Nb2Fe in I4/mmm by r2SCAN -> elastic stiffness coefficient c13 136.2 GPa, elastic stiffness coefficient c33 236.1 GPa, elastic stiffness coefficient c44 66.02 GPa, frequency of the highest optical mode at Γ in the computed cell 237.4 cm^-1, largest local magnetic moment (spin contribution) 2.085 μB, orbital magnetic moment of the most magnetic element 0.040 μB
MnCuCo4Sn2 in P4/mmm, SL with (m, n) = (1, 1) by PBEsol -> elastic stiffness coefficient c13 174.8 GPa, elastic stiffness coefficient c33 224.3 GPa, elastic stiffness coefficient c44 120.5 GPa, largest local magnetic moment (spin contribution) 2.871 μB, ν_VRH 0.329, longitudinal sound speed in the polycrystalline material 5.372 km s⁻¹